Formula	Space group	Method	DOS at E_F with SOC [per eV per atom]
LaPd6Au	P4/mmm, #123	r2SCAN	0.57